1. bixbyite Y2O3, substitutional calcium impurity at the yttrium site paired with a vacancy on the oxygen sublattice (Ca(Y)–V(O)): r²SCAN binding energy E_b (energy cost of separating the pair) for (Ca(Y)-V(O))^+ from Ca(Y)^- + V(O)^2+ 0.95 eV, binding energy E_b (energy cost of separating the pair) for (Ca(Y)-V(O))^0 from Ca(Y)^- + V(O)^+ 0.52 eV, binding energy E_b (energy cost of separating the pair) for (Ca(Y)-V(O))^- from Ca(Y)^- + V(O)^0 0.09 eV
2. wurtzite ZnO, substitutional indium impurity at the zinc site paired with hydrogen in an interstitial position (In(Zn)–H(i)): HSE06 binding energy E_b (energy cost of separating the pair) for (In(Zn)-H(i))^2+ from In(Zn)^+ + H(i)^+ -0.52 eV, binding energy E_b (energy cost of separating the pair) for (In(Zn)-H(i))^0 from In(Zn)^+ + H(i)^+ + 2 e⁻ -0.37 eV
3. CaF2 (Fm-3m), substitutional sodium impurity at the calcium site paired with a vacancy on the calcium sublattice (Na(Ca)–V(Ca)): HSE06 (remark: the host may rearrange around Na_Ca–v_Ca(-1); the host may rearrange around v_Ca(0)) binding energy E_b (energy cost of separating the pair) for (Na(Ca)-V(Ca))^- from Na(Ca)^- + V(Ca)^0 0.75 eV
4. monoclinic HfO2 (P21/c), In on Hf's site next to interstitial Cu: PBE0 (remark: the host may rearrange around In_Hf–Cu_i(-2)) binding energy E_b (energy cost of separating the pair) for (In(Hf)-Cu(i))^2- from In(Hf)^- + Cu(i)^- 0.15 eV
5. 4H-SiC (P6_3mc), substitutional magnesium impurity at the silicon site paired with a substitutional sulfur impurity at the carbon site (Mg(Si)–S(C)): r²SCAN binding energy E_b (energy cost of separating the pair) for (Mg(Si)-S(C))^+ from Mg(Si)^- + S(C)^2+ 1.86 eV, binding energy E_b (energy cost of separating the pair) for (Mg(Si)-S(C))^0 from Mg(Si)^2- + S(C)^2+ 2.58 eV
6. rhombohedral perovskite LaAlO3, substitutional magnesium impurity at the aluminum site paired with a vacancy on the aluminum sublattice (Mg(Al)–V(Al)): PBE0 (remark: the host may rearrange around Mg_Al–v_Al(0); the host may rearrange around v_Al(+1)) binding energy E_b (energy cost of separating the pair) for (Mg(Al)-V(Al))^0 from Mg(Al)^- + V(Al)^+ 1.15 eV
7. wurtzite GaN (P6_3mc), substitutional aluminum impurity at the gallium site paired with a substitutional phosphorus impurity at the nitrogen site (Al(Ga)–P(N)): HSE06 binding energy E_b (energy cost of separating the pair) for (Al(Ga)-P(N))^+ from Al(Ga)^0 + P(N)^+ -0.20 eV, binding energy E_b (energy cost of separating the pair) for (Al(Ga)-P(N))^0 from Al(Ga)^0 + P(N)^0 -0.23 eV
8. HfZrO4 (Pc), substitutional scandium impurity at the hafnium site paired with a substitutional tantalum impurity at the hafnium site (Sc(Hf)–Ta(Hf)), an ordered alloy: HSE06 binding energy E_b (energy cost of separating the pair) for Fermi energy at mid-gap 0.21 eV, binding energy E_b (energy cost of separating the pair) for neutral pair from neutral constituents 4.13 eV
9. bixbyite In2O3 (Ia-3), substitutional germanium impurity at the indium site paired with a substitutional tin impurity at the indium site (Ge(In)–Sn(In)): PBE0 binding energy E_b (energy cost of separating the pair) for (Ge(In)-Sn(In))^2+ from Ge(In)^+ + Sn(In)^+ -0.42 eV
10. rutile SnO2 (P42/mnm), Nb on Sn's site next to a vacancy of Sn: PBE0 (remark: Nb_Sn–v_Sn can rearrange into a lower defect; v_Sn(-4) may not be converged; v_Sn can rearrange into a lower defect) binding energy E_b (energy cost of separating the pair) for (Nb(Sn)-V(Sn))^3- from Nb(Sn)^+ + V(Sn)^4- 3.21 eV
11. wurtzite BeO (P63mc), Li on Be's site next to a vacancy of O: HSE06 (remark: some electrons of Li_Be–v_O(-4) may be the host's own; Li_Be–v_O(-4) has rearranged away from the named sites; Li_Be–v_O(-4) may not be converged; some electrons of v_O(-4) may be the host's own; v_O(-4) has rearranged away from the named sites; v_O(-4) may not be converged; the host may rearrange around v_O(-4)) binding energy E_b (energy cost of separating the pair) for Fermi energy at the conduction band edge -2.17 eV
12. zircon-type ZrSiO4, substitutional aluminum impurity at the silicon site paired with a substitutional yttrium impurity at the zirconium site (Al(Si)–Y(Zr)): r²SCAN binding energy E_b (energy cost of separating the pair) for (Al(Si)-Y(Zr))^- from Al(Si)^0 + Y(Zr)^- -0.08 eV, binding energy E_b (energy cost of separating the pair) for (Al(Si)-Y(Zr))^2- from Al(Si)^- + Y(Zr)^- -0.43 eV